DFT results

## monoclinic Sc2Ga2GeO8 [C2/m], neutral Sc vacancy defect, 26-atom supercell
GGA-PBEsol results
remark: doubtful
computed maximum bandgap in the neighbourhood of the Fermi energy: 2.439 eV